DFT-r2SCAN gives P42/nmc-phase Hf0.25Zr0.75O2 whose cation sites are 3.12% Mg and whose O sites are 1.56% vacant, the vacancies compensating the dopant (cell and ions relaxed to zero stress, single Zr24Hf7MgO63 SQS cell) (remark: the same calculation in r2SCAN+rVV10 missed its lab check) a mean static relative permittivity at constant strain of 62.7, a lowest principal clamped static permittivity ε^S of 18.9, a middle eigenvalue of the static dielectric tensor at fixed strain of 77.3 and a maximum principal static dielectric constant, strain-clamped of 91.9.
r²SCAN+rVV10 with PBEsol's Born charges and ε∞ gives rutile TiO2 with 1 In for Ti and 1 interstitial H in 16 formula units (lowest arrangement found, stress-free, space group P1, the ideal rutile cell's axes a ≤ b, single domain at 0 K and fixed strain) (remark: this method missed its lab check; the rutile cell can't hold a distortion that may lower it; the cell is polar, so this may be a frozen ferroelectric's response; undoped rutile TiO2 comes out much too soft) an isotropic average of the static dielectric tensor of 208, a static εr (E ∥ a) of 145, a zero-frequency dielectric constant for E ∥ b of 163 and a static permittivity εc of 317.